rutile TiO2 with 2 Y for Ti and 1 O vacancy in 8 formula units, lowest arrangement found, (110) film clamped to the lattice of RuO2, space group Cm, the ideal rutile cell's axes a ≤ b; r²SCAN+rVV10 (remark: not checked against measurements; the rutile cell may be better seen as another phase, as it has trigonal-prismatic sites; the rutile cell is partly reconstructed; for one orientation of the dopants); volume per f.u. 34.21 Å^3; maximum angular distortion of the unit cell from 90° 11.9 degrees